| formula | symmetry | case | theory | workfunction [eV] |
|---|---|---|---|---|
| scandium zirconium nitride Sc₃Zr₄N₈ | C2/m, no. 12 | (221)-oriented surface | r²SCAN | 2.90 |
| lithium nickel copper silicide LiNiCuSi | F4̄3m, no. 216 | (210)-oriented surface, ISPIN = 1 | r²SCAN | 3.89 |